According to DFT-LDA, Bi substituting for Ge (site 2 of 15) in SiGe15 (space group P3m1) (6.67% Bi) has a computed E_LUMO − E_HOMO of 0.000 eV.

According to GGA-PBEsol, a neutral O vacancy (next to 2 Ir and 1 Rh) in RhIrO4 (space group Cmmm) (24-atom cell) has an average DOS within approximately ±0.4 eV of the Fermi level of 0.474 states/eV per atom.

At the r²SCAN+D3(BJ) level, a 2D slab of monoclinic BiSb3Se3Te3 (space group Cm, #8) (1 monolayer) shows a cleavage energy of 0.33 J m-2.

According to DFT-LDA, a sheet of alpha-TiNBr (space group Pmmn) (2 layers) has a computed band gap of 0.50 eV.

According to HSEsol, the (001) surface of galena (PbS) (thickness t = 15.0 Å) has a computed band gap of 1.27 eV. Experimentally, bulk PbS (Fm-3m) has a band gap of 0.41 eV (bulk).

According to PBE+D3(BJ), a 2D slab of BiSbSe2Te (remark: doubtful) has an ionization potential (IP) of 5.21 eV.

According to HSE06 hybrid DFT, a neutral Al antisite on the Ga site (site 3 of 4) in trigonal AlGa2P3 (space group P3m1, #156) (cell size N_atoms = 48) has a computed width of the largest electronic gap close to E_F of 2.228 eV and a computed E_LUMO − E_HOMO of 2.228 eV.

At the PBE+D3(BJ) level, Zn2PI (space group R3m) shows a formation energy from the elements of -0.36 eV per atom.

At the GGA-PBE level, substitutional Sc on the Lu site in C15 Fe2Lu (12.5% Sc substitution) shows an average DOS within approximately ±0.4 eV of the Fermi level of 0.927 states/eV per atom, a spin polarisation near the Fermi level of -8.03 %, a total spin magnetic moment of the cell of 24.19 Bohr magnetons and a highest spin moment of any atom of 1.798 Bohr magnetons.

According to r2SCAN meta-GGA, the (11-20) surface of hexagonal Ag2GaSn (space group P-6m2, #187) (thickness t = 6.5 Å) (remark: doubtful) has an average DOS within approximately ±0.2 eV of the Fermi level of 0.328 states/eV per atom.

At the DFT-LDA level, the (101) surface of tetragonal BFe2 (space group I4/mcm, #140) (thickness t = 8.0 Å) shows a magnetic moment per atom of 1.34 Bohr magnetons per atom.

At the GGA-PBE level, a neutral vanadium antisite on the Mo site in tetragonal Co2MoSi2V (space group P-4m2, #115) (cell size N_atoms = 24) (remark: doubtful) shows an average DOS within approximately ±0.4 eV of the Fermi level of 0.604 states/eV per atom.

According to PBE+D3(BJ), hexagonal AlAsBN (space group P-6m2, #187) has a cell parameter a of 3.257 Å, a lattice parameter c of 6.615 Å, a crystal density of 3.463 g cm⁻³, a mean nearest-neighbour (NN) spacing of 1.880 Å and a mean As–neighbor distance (3 nearest neighbors) of 1.880 Å.

At the GGA-PBE level, the (001) surface of Cu (thickness t = 16.3 Å) shows an average DOS within approximately ±0.2 eV of the Fermi level of 0.313 states/eV per atom.

At the GGA-PBEsol level, the (001) surface of S phase (Al2CuMg) (thickness t = 14.2 Å) shows a surface formation energy of 1.54 J m-2.

According to GGA-PBE, substitutional vanadium on the Ti site in anti-CdI2-type OTi2 (space group P-3m1, #164) (5.56% V substitution) has an average DOS within approximately ±0.4 eV of the Fermi level of 0.457 states/eV per atom.

According to GGA-PBEsol, the (100) surface of Sr2ZrTiO6 (space group I4/m) (8.4 Å film) has a mean nearest-neighbour (NN) spacing of 2.040 Å, an extent of the slab's atomic coordinates along the surface normal of 7.623 Å and a shortest interatomic distance d_min of 1.760 Å.

At the HSE06 hybrid DFT level, orthorhombic O6Pb2SnTi (space group Amm2, #38) shows a computed width of the largest electronic gap close to E_F of 3.405 eV and a computed E_LUMO − E_HOMO of 3.405 eV.

At the GGA-PBEsol level, GeSc2Se2Te2 (space group Imm2) shows a formation energy from the elements of -0.99 eV per atom.

At the r²SCAN+rVV10 level, a thin film exposing the (110) face of AsGa (about 10 Å thick, with antimony in place of the outermost arsenic) shows an electron affinity χ of 4.12 eV.

According to PET-OMat-S (machine-learned potential), substitutional Se on the P site in rhombohedral CdPSbSn (space group R3m, #160) (substituted fraction x = 1/7) has a ΔE_sub of -0.87 eV.

At the PBEsol+D3 level, substitutional N on the O site (site 2 of 3) in thortveitite-type Ge2In2O7 (14.3% N substitution) shows a total spin magnetic moment of the cell of 1 Bohr magnetons and a highest spin moment of any atom of 0.740 Bohr magnetons.

At the RPBE level, the (100) surface of tetragonal HfSiTe (space group P4/nmm, #129) (thickness t = 5.5 Å) shows a computed band gap of 0.00 eV.

According to SevenNet-0 (machine-learned potential), the (001) surface of β-tin Si (space group I41/amd) (10.5 Å film) (remark: doubtful) has a surface formation energy of 0.57 J m-2. As measured, Si (Fd-3m) has a surface energy of 1.23 J/m² ({111} implied).

According to GGA-PBEsol, substitutional Nb on the vanadium site in orthorhombic N2VW (space group Pmm2, #25) (substituted fraction x = 1/8) has a ΔE_sub of 0.37 eV.

At the GFN1-xTB (tight binding) level, cubic Ge3Si4Sn (space group P-43m, #215) shows a maximum zone-centre vibrational frequency of the computational cell of 343.8 cm-1 and a SiSn–SiGe mixing energy (F-43m endmembers as reference) of -83.19 meV atom⁻¹.

At the SevenNet-0 (machine-learned potential) level, the (001) surface of monoclinic Al2Ge2O7 (space group C2/c, #15) (thickness t = 9.1 Å) shows a surface formation energy of 1.05 J m-2.

According to GGA-PBEsol, HfTa2C3 (space group Immm) has a cell parameter a of 3.177 Å, a b lattice parameter of 4.487 Å, a lattice parameter c of 9.526 Å, a crystal density of 14.10 g cm⁻³, a mean nearest-neighbour (NN) spacing of 2.236 Å and a shortest interatomic distance d_min of 2.234 Å.

According to GGA-PBEsol, orthorhombic C3MoSi2 (space group Imm2, #44) has a cell volume per atom of 11.2 Å³/atom.

According to GGA-PBEsol, a (010) film of NiCu2 (about 11 Å thick, with Ag for the outermost Cu) has a mean nearest-neighbour (NN) spacing of 2.453 Å, a thickness between the outermost atoms of 9.446 Å and a first-neighbor distance from a substitutional site to the film's host atoms of 2.461 Å.

According to PET-MAD-S 1.6 (machine-learned potential), a neutral vacancy on the Se sublattice in a sheet of S5SeSn2Ta (supercell size: 36 atoms, reference: pure elements) has a defect formation energy of 1.16 eV.

According to GGA-PBE, the (110) surface of cubic AlLi2Pd (space group F-43m, #216) (thickness t = 8.6 Å) (remark: doubtful) has an average DOS within approximately ±0.2 eV of the Fermi level of 0.458 states/eV per atom.